First-principles data

formula, symmetry, case, observed, method, result
rutile-like cobalt dicyanamide, -, "point defect S_N (next to 1 C), 1 of 24 replaced", -, HISS, calculated widest gap in the density of states around EF 2.656 eV; calculated ε(lowest unoccupied) − ε(highest occupied) 2.656 eV; net spin magnetization integrated over the cell 5 μ_B; largest atomic spin magnetic moment 1.329 μ_B
B₄PAs₂Sb, Cm, "neutral point defect P_Sb, supercell of 48 atoms", -, RS-DDH, calculated widest gap in the density of states around EF 1.428 eV; calculated ε(lowest unoccupied) − ε(highest occupied) 1.428 eV
Zn2SiO4, I-42d, "Pd substituting for Zn, 1 in 12", "undoped Zn2SiO4 (willemite, R-3): band gap 5.4 eV", HSE06 hybrid DFT, calculated widest gap in the density of states around EF 2.969 eV; calculated ε(lowest unoccupied) − ε(highest occupied) 2.969 eV; net spin magnetization integrated over the cell 2 μ_B; largest atomic spin magnetic moment 1.397 μ_B
In2SeS, -, "neutral In vacancy (next to 1 In, 2 S and 1 Se) in a sheet, 32-atom cell", -, EV93, calculated widest gap in the density of states around EF 1.815 eV; calculated ε(lowest unoccupied) − ε(highest occupied) 0.000 eV